According to r²SCAN+U, triclinic Sr8Y3Cu8ScNb4O32 (P1) has a formation energy of -2.69 eV/atom. At the r²SCAN+rVV10 level, trigonal Sr5Ta4O15 (P-3m1) shows a shear modulus of 68 GPa and a Young's modulus of 177 GPa. At the r²SCAN+U level, Magnéli phase V5O9 shows a largest atomic moment of 1.42 μB, a magnetisation of 0.58 T, a size of the spin polarisation at Fermi level of 100 % and a lead of parallel spins over the best other order of 10 meV per magnetic atom. At the the study of adsorption in HSE06+D4 (starting from r²SCAN's structures) level, monoclinic Ta3Al2Si4 (1 3 -1) (C2) (remark: on one of two sides that nearly tie) shows an adsorption energy of H by HSE06+D4 of -0.771 eV. According to r²SCAN+rVV10, LiAlSe2 (I-42d) has a shear modulus of 20 GPa and a Young's modulus of 51 GPa. At the r²SCAN+rVV10 level, InSb-IV (0 0 1) (Cmcm) shows a work function of 4.64 eV. Experimentally, InSb (zinc blende, F-43m) has a work function of 4.77 eV. At the QSGW with the vertex level, rhombohedral ordered Ga0.5Al0.5As0.5P0.5 (R3m) shows a band gap by QSGW with the vertex of 2.39 eV and a least direct gap by QSGW with the vertex of 2.39 eV. At the DFT (r2SCAN) level, Li2PdO3 (C2/m) shows a bulk modulus of 117 GPa. At the DFT (r2SCAN) level, a neutral Ni vacancy in FeNiSi (Pnma) shows a change of the net moment by a vacancy of 0.76 μB. According to hybrid DFT (HSE06), Mg2GeSiN4 (Pc) has a volume of 11.1 Å³/atom. At the DFT (r2SCAN) level, tetragonal Sc2Mg2Hf (I4/mmm) shows a density of 4.55 g/cm³, an energy above competing phases of -2 meV/atom, a cohesive energy of 3.60 eV/atom and a states at Fermi level of 0.73 per eV per atom. According to DFT (r2SCAN), ZrOsAl (Amm2) has a formation energy of -0.57 eV/atom. According to r²SCAN+rVV10, orthorhombic RhBi3 (Pnma) has a volume of 26.9 Å³/atom. According to DFT (r2SCAN), monoclinic AgCuP2S2 (P21/m) has a computed band gap of 0.00 eV. According to r²SCAN+rVV10, CsMgI3 (P63/mmc) has a volume of 40.1 Å³/atom. According to the study of a defect (r²SCAN, against HSE06's band edges), substitutional Lu on the Si site (Lu_Si) in monoclinic Cu2ZnSiTe2Se2 (C2) has a defect's formation energy in mid-gap, under the growth that favours it of 1.60 eV. At the DFT (r2SCAN) level, cubic Ca3Rh4Ga4 (I-43m) shows a density of 6.15 g/cm³, an energy above competing phases of 31 meV/atom, a cohesive energy of 4.32 eV/atom and a states at Fermi level of 0.30 per eV per atom. According to DFT-PBEsol, rhombohedral La2C (R-3m) has a formation energy of -0.12 eV/atom. According to DFT (r2SCAN), monoclinic Ti2Ta2C3 (C2/m) has a surface energy of the lowest termination of the easiest face at the C-rich limit of 2.38 J/m² and a work function of the lowest termination of the easiest face at the C-rich limit of 3.24 eV. According to r²SCAN+rVV10, Ba2SrTi2O7 (I4/mmm) has a bulk modulus of 139 GPa. According to DFT (r2SCAN), monoclinic Ca23AgHf4O32 (P2/m) has a bulk modulus of 108 GPa. According to DFT (r2SCAN), rhombohedral Y3IrO6 (R-3) has a bulk modulus of 104 GPa. At the band alignment in G0W0 (on r²SCAN's bands) level, rhombohedral ZnGaAsS (11-20) (R3m) shows an ionisation energy by G0W0 of 6.06 eV, an electron affinity by G0W0 of 3.83 eV, a margin for making hydrogen at pH 7 by G0W0 of 0.20 eV, a margin for making oxygen at pH 7 by G0W0 of 0.80 eV and a limiting margin for splitting neutral water by G0W0 at the most stable face of 0.20 eV. According to DFT (r2SCAN), rhombohedral Fe4Co8GaSi3 (R-3m) has a magnetic moment of 1.44 μB/atom.